Simulation summary

ordered PtS0.5Se1.5, 2D slab, isotropic in-plane strain of +4.8% | r²SCAN (remark: doubtful) | E_vac − E_VBM: 6.16 eV
BiInSe3, sheet | TPSS (remark: doubtful) | E_vac − E_VBM: 5.76 eV
Mg2SnSe6S, 2D slab | HSE06 (remark: doubtful) | E_vac − E_VBM: 6.74 eV
In2TaNbP4I4, sheet, on the lattice of In2TaNbP4Br4 | HSE06@PBE (remark: doubtful) | E_vac − E_VBM: 5.61 eV
InSbSe2Te, 2D slab | HSE06 (remark: doubtful) | E_vac − E_VBM: 5.52 eV
ordered W0.25Mo0.75O3, 2D slab, isotropic in-plane strain of -2% | PBE (remark: doubtful) | E_vac − E_VBM: 8.47 eV
BiNbS2Se2, 2D slab | HSE06@PBE (remark: doubtful: the step to a band edge, which was taken from another method's bands, may not hold here) | E_vac − E_VBM: 5.52 eV
HfSSe, 2D slab, isotropic in-plane strain of +0.8% | LDA | E_vac − E_VBM: 5.90 eV
Ge2SeTe, sheet, +2% uniaxial strain in its plane, at right angles to a shortest lattice vector, other dimensions held | LDA | E_vac − E_VBM: 4.56 eV
ordered In0.75Ga0.25S, 2D slab | PBE (remark: doubtful) | E_vac − E_VBM: 6.40 eV
MoSeTe, sheet, -0.75% biaxial strain in its plane | LDA (remark: doubtful) | E_vac − E_VBM: 5.00 eV
GaS, 2D slab, +1.5% in-plane uniaxial strain perpendicular to the shortest lattice vector | PBE+SOC | E_vac − E_VBM: 6.23 eV
ordered WS1.5Se0.5, 2D slab | PBE (remark: doubtful) | E_vac − E_VBM: 5.63 eV
GaSe, 2D slab, in the GaTe lattice | MS2 | E_vac − E_VBM: 5.84 eV
InTe, 2D slab | LDA | E_vac − E_VBM: 5.66 eV
ordered W0.5Mo0.5S2, 2D slab, in the WMoSe4 lattice | HSE06@PBE | E_vac − E_VBM: 5.75 eV
Ge2SSe, sheet | HSE06@PBE | E_vac − E_VBM: 5.06 eV
ordered W0.5Mo0.5Te2, 2D slab | PBEsol | E_vac − E_VBM: 4.84 eV
BiSbSe3, sheet | r2SCAN+D3(BJ) (remark: doubtful) | E_vac − E_VBM: 5.91 eV
PbPS3, 2D slab | PBEsol | E_vac − E_VBM: 6.02 eV
ordered Sn0.75Ge0.25S0.25Se1.75, 2D slab | PBE (remark: doubtful) | E_vac − E_VBM: 5.87 eV
ordered Ge0.5Sn0.5Se2, 2D slab, in the ZrSnSe4 lattice | PBEsol | E_vac − E_VBM: 5.85 eV
TiPt2S2Se4, sheet, -2% uniaxial strain along a shortest lattice vector | LDA (remark: doubtful) | E_vac − E_VBM: 5.66 eV
ZrPtS4, 2D slab, uniaxially strained by -0.8% along a shortest lattice vector | revPBE | E_vac − E_VBM: 5.94 eV
ZrSSe, sheet | HSE06 | E_vac − E_VBM: 6.28 eV
BiSbTe3, 2D slab | PBEsol | E_vac − E_VBM: 5.27 eV
Sc2Se2Te, sheet | PBE (remark: doubtful) | E_vac − E_VBM: 5.35 eV
ordered SnS1.5Se0.5, 2D slab | PBEsol (remark: doubtful) | E_vac − E_VBM: 6.23 eV
Hf2Se3S, sheet | PBE0@PBE | E_vac − E_VBM: 6.38 eV
AlPN2, 2D slab, isotropic in-plane strain of +0.8% | HSE06 | E_vac − E_VBM: 6.63 eV
MoS2, 2D slab | AM05 | E_vac − E_VBM: 5.87 eV
HfSe2, sheet | PBEsol | E_vac − E_VBM: 5.47 eV